First-principles data

crystal	case	method	remark	effective correlation energy U_eff at charge state 0 [eV]
H_i near the SiO2/4H-SiC(0001) and (000-1) interfaces (structure model 3)	4.9 Å into the 4H-SiC from interface 1, the Si face, (0001), of 4H-SiC against SiO2, bonded to 1 C + 1 Si at charge +1, bonded to 3 Si at charge -1	DFT (r2SCAN)	one site in one model; the same calculation in HSE06 missed its lab check	-1.04